DFT results

The neutral point defect V_Ga in Y₃Ag₃Ga₈ intermetallic (Immm) (8l site at (0, 0.28, 0.14), under Ga-rich conditions) was studied in r²SCAN, where its ΔEf equals 0.9 eV.

Within r²SCAN, the neutral point defect V_Cd in mercury cadmium oxide HgCd₅O₆ (C2/m) (2d site (0, 0.5, 0.5), under Cd-rich conditions) is found to have a ΔEf of 4.1 eV.

The neutral point defect V_O in barium cobalt oxide Ba₃Co₁₀O₁₇ (R-3m) (lattice site 9e, (x, y, z) = (0.5, 0, 0), at the O-rich chemical potential) was studied in r2SCAN+U, where its ΔEf equals 1.0 eV.

Within r²SCAN, a neutral Sc vacancy in Sc2Cu2In (P4/mbm) (Sc-rich) (remark: ends as Cu on Sc's site beside a vacancy of Cu) is found to have a ΔEf of 2.7 eV.

Within r²SCAN, the neutral point defect V_Ir in barium iridium oxide Ba₄Ir₆O₁₉ (I23) (Ir-rich) is found to have a ΔEf of 4.6 eV.

Within r²SCAN, the neutral point defect V_Ru in barium calcium ruthenium oxide Ba₃CaRu₂O₉ (P-3m1) (Ru-rich) is found to have a ΔEf of 7.3 eV.

The neutral point defect V_Cl in SmMoO₄Cl (C2/m) (Cl-rich) was studied in r²SCAN, where its ΔEf equals 3.2 eV.

The neutral point defect v_As in β-V₄As₃ (under As-rich conditions, 4i site with fractional coordinates 0.36, 0, 0.02) was studied in r²SCAN, where its ΔEf equals 3.4 eV.